Computed values

formula, space group, case, method, result
Ti5Sn3, P63/mcm, -, PBEsol, density of states within about 0.4 eV of the Fermi level 0.902 states/eV per atom
Li4Na2HgPb, P4/mmm, "biaxially strained by +1.6% in the (001) plane, cell otherwise fixed", BLYP, "density of states within about 0.2 eV of the Fermi level 0.441 states/eV per atom; energy relative to the unstrained cell 1.942 meV/atom; mean in-plane stress, positive in tension 0.850 GPa"